First-principles data

At the DFT (PBEsol) level, β-molybdenum disilicide shows a bulk modulus B of 221 GPa. As measured, MoSi2 (tetragonal, I4/mmm) has a bulk modulus of 193.5 GPa (about 96% dense, 6.041 g/cc).
At the r2SCAN+rVV10 level, fergusonite YNbO4 in C2/c (+2.25% uniaxial strain along [001], other dimensions held) shows a calculated E_gap of 4.0 eV. Measurements on unstrained YNbO4 (C2/c) find an optical gap of 4.3 eV (luminescence excitation spectrum).
At the LAK level, a free-standing 2D crystal of platinum diselenide (PtSe2) (uniaxially strained in-plane by +1%, normal to a shortest lattice vector) shows a reciprocal of the direction-averaged inverse hole effective mass of 2.522 m_e, an E_strain of 0.940 meV per atom and a uniaxial stress as force per unit width (positive for tension) of 0.757 N/m.
According to GW (G0W0@PBE), Cd2SeS in P-4m2 has a calculated E_gap of 1.4 eV.